Q: What does TASK give for CaSiCl6 in Fm-3m?
A: The theoretical smallest direct gap is 4.312 eV.